- La2Pt5Zn5 (space group Pmmm), Fe substituting for Pt (next to 6 Zn), 1 in 10: PBEsol+DMFT largest lasting moment of a d shell in the paramagnet 2.499 μB, largest instantaneous moment of a d shell 2.670 μB
- tetragonal In2SbBi(110) (space group #122), 9.4 Å film: DFT-PBEsol electron affinity 3.89 eV
- orthorhombic Sn4CuNiCa2 (space group #38): PET-OMat-S (machine-learned potential) (remark: without LO-TO splitting) top optical phonon 232 cm⁻¹
- Nb3Ru (space group P4/mmm), neutral Ru-on-Nb antisite (next to 4 Nb and 4 Ru), 32-atom cell, Ru-rich: DFT-PBEsol defect formation energy 0.54 eV